In3Ga3NAs5 in Pmm2 / LDA (remark: doubtful: it includes the strain energy of another functional's geometry) / formation energy -0.2 eV/atom
rucklidgeite (PbBi2Te4) in R-3m / rVV10 / formation energy -0.3 eV/atom; vs measured: formation enthalpy = -168.5 kJ/mol, or -0.2495 eV/atom (298 K)
La3AgAl3Ge2 in P-62m / HSE06 / formation energy -0.7 eV/atom
BiCu2Sn4 in R-3m / SevenNet-0 (machine-learned potential) / formation energy 0.0 eV/atom
LaCoC2 in Amm2 / r2SCAN / formation energy -0.4 eV/atom
Ca2Pt3Sn in R-3m / SevenNet-l3i5 (machine-learned potential) / formation energy -0.9 eV/atom
Gd3GaC in Pm-3m / PBEsol / formation energy -0.4 eV/atom
MoB4 in P63/mmc / SCAN / formation energy -0.2 eV/atom
K2Bi2O2SSe in P4mm / rev-vdW-DF2 (remark: doubtful: it includes the strain energy of another functional's geometry) / formation energy -0.9 eV/atom
Ag3Sn in P63/mmc / r2SCAN / formation energy 0.0 eV/atom; vs measured: Ag3Sn (Pmmn): formation enthalpy = -16.8 kJ/mol (298 K)
Sr2CN2ClBr in Cm / PBEsol / formation energy -1.6 eV/atom
Mg2Ga2O5 in R3m / PBEsol / formation energy -2.2 eV/atom
Li4Hf2ZnIn5 in I4/mmm / PBEsol / formation energy -0.2 eV/atom
NiAg8 in I4/mmm / r2SCAN+rVV10 / formation energy 0.1 eV/atom
K4SnPbSe2Te2 in Pm / r2SCAN / formation energy -1.0 eV/atom
AuAlSSe in I212121 / r2SCAN+D3(BJ)-ATM+SOC (remark: doubtful: it includes the strain energy of another functional's geometry) / formation energy -0.6 eV/atom